{"compound": "monoclinic Rh3NiTa2", "space_group": "C2, No. 5", "method": "optPBE-vdW", "remark": "doubtful: the cell and its end members may not have kept one structure", "E_mix (ref. TaRh2 and TaNi2, both Immm) [meV/atom]": 1.461}